When an O atom (bonded to 2 Ga and 2 Zn; 3.50 Å from the defect) at an O vacancy (charge +2; the missing O was bonded to 1 In, 2 Ga and 1 Zn; nearest metals Ga at 2.2 Å, Ga at 2.2 Å, In at 2.3 Å, Zn at 2.7 Å and In at 3.3 Å) in amorphous InGaZnO$_{4}$ is calculated with DFT (r2SCAN) (remark: not checked against measurements; a learned potential made the glass; without the cell's charged background, about 0.2 eV higher per unit of positive charge; with the core hole its sign may differ), the initial-state oxygen 1s core-electron binding energy minus its mean value in the film without defects is 0.76 eV and the O 1s binding energy shift in the initial-state approximation, relative to the same atom without the defect is 0.06 eV.